Formula	Symmetry	System	Theory	Remark	Result	experiment
Ni2Si	Fm-3m, No. 225	in the unit cell of Pd2Si	optB86b-vdW	without LO-TO splitting	maximum zone-center phonon frequency (no LO-TO splitting) 253 cm^-1	-
NOCl	Pnma	at 3 GPa	r²SCAN+D3(BJ)	-	average volume per atom 15 Å³/atom	-
Na2CdMnCl6	R3, No. 146	-	PBEsol+DMFT	-	largest screened d-shell local moment in the paramagnetic phase 4.853 μ_B; largest instantaneous d-shell magnetic moment 4.868 μ_B	-
2H-SnS2	-	-	DFT-r2SCAN	doubtful: it includes the strain energy of another functional's geometry	ΔEf -0.5 eV per atom	formation enthalpy -154 kJ/mol (298 K)
Ti4MnCo	Cmmm, No. 65	-	MACE-MPA-0 (machine-learned potential)	-	average volume per atom 14 Å³/atom	-
Ba2CoAuN2	Pmmm	-	AM05	-	magnetic moment per atom 0.0 Bohr magnetons per atom	-
Hf2SnS4Te2	P3m1	-	HSE06+D3(BJ)	doubtful: it includes the strain energy of another functional's geometry	ΔEf -1.2 eV per atom	-
BaPt2B2	I4/mmm, No. 139	-	vdW-DF-cx	-	average volume per atom 17 Å³/atom	-